According to r2SCAN+rVV10, Ba3Bi2Te2S4 (space group R-3m) has an average volume per atom of 32.3 A^3/atom.
According to DFT (r2SCAN), Re2Fe7 (space group C2/m) has an E_form of 0.07 eV/atom.
According to r2SCAN+rVV10, Rb2Al2Sb3 (space group Pbca) has a net magnetization of 0.00 μ_B/atom.
At the r2SCAN+rVV10 level, half-Heusler ScNiBi (space group F-43m) shows a net magnetization of 0.00 μ_B/atom.
At the an estimate of Ce³⁺'s light (r2SCAN+U ΔSCF and a learned potential's force constants) level, CaAlO(BO3) (space group Ccc2) shows an estimated Stokes shift for trivalent cerium of 0.23 eV and an estimated bandwidth of each component of the Ce³⁺ emission doublet at 300 K of 196 meV.
At the DFT (r2SCAN) level, Ca4SiP4 (space group P-43n) (remark: another defect is cheaper) shows a lowest E_f (antisite pair) of 4.72 eV.
According to DFT (r2SCAN), Ti4CN (space group P21/c) has a bulk modulus of 205 GPa.
At the r2SCAN+rVV10 level, Na2ZnS2 (space group Ibam) shows an E_form of -1.18 eV/atom.
According to HSEsol, Cs12Pb11SnBr24Cl12 (space group C2/m) has a net magnetization of 0.00 μ_B/atom.
At the DFT (r2SCAN) level, a (21-30) slab of SrPd5 (space group P6/mmm) shows a γ_surf of 1.39 J/m^2.
According to DFT (r2SCAN), Zr6Pd7Al16 (space group Fm-3m) has an E_form of -0.80 eV/atom.
At the DFT (r2SCAN) level, the (321) surface of Cr4Re (space group I4/m) shows a work function Φ of 3.91 eV.
According to G0W0 with the Bethe-Salpeter equation (from r2SCAN), NdNb2O6F (space group Imma) (remark: estimated for the indirect exciton, with the direct one at 3.75 eV; 4f levels left out) has a calculated optical gap E_opt from G_0W_0 plus the Bethe-Salpeter equation of 3.52 eV.
According to hybrid DFT (HSE06), LaScSe3 (space group Pnma) has a net magnetization of 0.00 μ_B/atom.
At the r2SCANh level, Ag24(AsO4)(PO4)7 (space group I23) shows an E_form of -1.19 eV/atom.
According to DFT (r2SCAN), Li2GeF6 (space group P321) has a calculated density of 3.60 g/cm^3, an energy relative to competing phases of -68 meV/atom and a cohesive energy of 4.33 eV/atom.
At the G₀W₀@r2SCAN (with r2SCAN's spin-orbit coupling added) level, Cd3Te2S (space group Fdd2) shows a smallest direct bandgap in single-shot GW (G₀W₀) with spin–orbit effects of 1.56 eV and a calculated direct QP gap minus fundamental QP gap (G_0W_0, SOC included) of 0.00 eV.
According to DFT (r2SCAN), CaHf3N4 (space group R-3m) has a shear modulus μ of 161 GPa and an E-modulus of 390 GPa.
At the DFT (r2SCAN) level, a neutral O vacancy in Ca2PtRhO6 (space group P21/c) shows a change in net magnetic moment per vacancy of 0.04 μ_B.
According to DFT (r2SCAN), a (001) slab of Hf3NiGe3 (space group C2/m) (slab: large) has a F adsorption energy (r2SCAN) of -2.095 eV.
At the DD-RSH-CAM with spin-orbit coupling level, ZnInAsSe (space group R3m) shows a calculated band gap of 1.15 eV.
At the r2SCAN+rVV10 level, Sr2La2O5 (space group Cmcm) shows an average volume per atom of 17.3 A^3/atom.
According to r2SCAN+rVV10, Bi3TeS6 (space group P21/m) has a calculated density of 5.80 g/cm^3, an energy relative to competing phases of 78 meV/atom, a cohesive energy of 3.12 eV/atom and a D(EF) of 0.04 per eV per atom.
At the r2SCAN+rVV10 level, LiTaWO6 (space group R3) shows a bulk modulus of 98 GPa.